Q: What does r²SCAN give for RaPb2F6 (I4/mmm)?
A: The electronic permittivity is 2.87.

Task: estimate the r²SCAN result for sodium bifluoride (I4/mcm).
Answer: electronic permittivity 1.85, lowest optical vibration 113 cm⁻¹, highest vibration at Γ, with the longitudinal shift 1807 cm⁻¹ and frequency of Na in step with its own copies 189 cm⁻¹

Task: estimate the r²SCAN result for elpasolite cesium sodium lanthanum bromide.
Answer: electronic permittivity 2.91

Task: estimate the r²SCAN result for Pb2MgTeO6 (Fm-3m).
Answer: electronic permittivity 5.12, lowest optical vibration at Γ -105 cm⁻¹ and highest vibration at Γ, with the longitudinal shift 769 cm⁻¹

Task: estimate the r²SCAN result for Sr3BiN (Pm-3m).
Answer: electronic permittivity 9.26

Q: What does r²SCAN give for KNaBe2F6 (Cm)?
A: The electronic permittivity is 1.79.

Task: estimate the r²SCAN result for TaNS (Pmmn).
Answer: electronic permittivity 8.84, lowest optical vibration at Γ 58 cm⁻¹, highest vibration at Γ, with the longitudinal shift 747 cm⁻¹ and mean frequency of the polar vibrations 153 cm⁻¹

Task: estimate the r²SCAN result for Na2(NO2)(NO3) (C2).
Answer: electronic permittivity 2.24, lowest optical vibration at Γ 67 cm⁻¹, highest vibration at Γ, with the longitudinal shift 1463 cm⁻¹ and mean frequency of the polar vibrations 96 cm⁻¹

Q: What does r²SCAN give for Sr2CoTaO6 (Fm-3m)?
A: The electronic permittivity is 5.60, the lowest optical vibration is 43 cm⁻¹, the highest vibration at Γ, with the longitudinal shift is 859 cm⁻¹, the largest principal refractive index is 2.37 and the largest principal Born charge of Ta is 7.78 e.

Task: estimate the r²SCAN result for KPt2S3 (R-3m).
Answer: electronic permittivity 7.54, lowest optical vibration at Γ 50 cm⁻¹ and highest vibration at Γ, with the longitudinal shift 353 cm⁻¹

Task: estimate the HSE result for WO3 (Cc).
Answer: electronic permittivity 3.97, lowest optical vibration at Γ 71 cm⁻¹, highest vibration at Γ, with the longitudinal shift 1033 cm⁻¹, largest principal Born charge of W 11.94 e and largest principal refractive index 2.01
Experiment gives WO3 (P21/c) an electronic permittivity of 5 (300 K).

Task: estimate the r²SCAN result for BaHBO2 (P21/c).
Answer: electronic permittivity 3.04, lowest optical vibration at Γ 43 cm⁻¹ and highest vibration at Γ, with the longitudinal shift 2230 cm⁻¹

Task: estimate the HSE result for Rb2NaBiF6 (Fm-3m).
Answer: electronic permittivity 2.15, lowest optical vibration at Γ -67 cm⁻¹ and highest vibration at Γ, with the longitudinal shift 474 cm⁻¹

Q: What does r²SCAN give for ZnCl2 (I-42d)?
A: The electronic permittivity is 2.99.

Q: What does r²SCAN give for lead bromochloride (P4/nmm)?
A: The electronic permittivity is 5.47.

Task: estimate the HSE result for phosphorus trioxide (Fdd2).
Answer: electronic permittivity 2.53, lowest optical vibration at Γ 54 cm⁻¹ and highest vibration at Γ, with the longitudinal shift 1029 cm⁻¹